Calculated properties

Task: estimate the DFT (r2SCAN) result for HfZrZn2 (P4mm).
Answer: density ρ 9.071 g/cc, average distance from each atom to its closest neighbor 2.781 Å, lattice parameter a 3.099 Å, lattice constant c 7.634 Å and mean Zn-site bond distance (CN = 14) 3.020 Å

Q: What does DFT (r2SCAN) give for Zn3Hf (P6_3/mmc)?
A: The density ρ is 9.942 g/cc, the average distance from each atom to its closest neighbor is 2.703 Å, the lattice parameter a is 5.785 Å, the lattice constant c is 4.317 Å and the mean Hf-site bond distance (CN = 12) is 2.839 Å.